RPBE//rev-vdW-DF2 predicts that SiHCl3* → SiHCl2* + Cl* on Ru/Si-terminated CsCl-type RuSi(110) with 7.2 Cl/nm² preadsorbed (supercell area of 0.97 nm²) (remark: the surface itself rearranges; the layer rearranges into a higher form than its reference, and a lower one may exist; DFT didn't follow the whole path) has an E_TS relative to the gas-phase reactant of 2.98 eV. RPBE//rev-vdW-DF2 predicts that the elementary step HCOOH* → HCOO* + H* on the Ir(111) surface precovered by 2.5 Me-amd nm⁻² (1.61 nm² cell, Me-amd: N,N'-dimethylacetamidinate) (remark: the barrier may be too high, as the path starts above the reactants' lowest state; any barrier to entering the layer is left out) has an E_TS relative to the gas-phase reactant of 0.50 eV. optB88-vdW//rev-vdW-DF2 gives the reaction MoH2Cp2* → MoH2(cyclo[CCHCHCHCH])(Cp)* + H* on Mo(110) precovered with 4.6 NH per nm² (supercell area of 1.75 nm²) (remark: the same calculation in rev-vdW-DF2 missed its lab check on clean surfaces' barriers; the barrier may be too high, as the path starts above the reactants' lowest state) an E_TS relative to the gas-phase reactant of -2.50 eV. optB88-vdW//rev-vdW-DF2 gives the surface step chd* → cyclo[CH2CHCHCHCHCH]* + H* on the Rh(111) surface carrying 3.0 preadsorbed CH2CHCH2 per nm² (1.01 nm² cell, chd: 1,3-cyclohexadiene) (remark: the same calculation in rev-vdW-DF2 missed its lab check on clean surfaces' barriers; the barrier may be too high, as the path starts above the reactants' lowest state; the layer rearranges into a higher form than its reference, and a lower one may exist; any barrier to entering the layer is left out) an E_TS relative to the gas-phase reactant of -0.69 eV.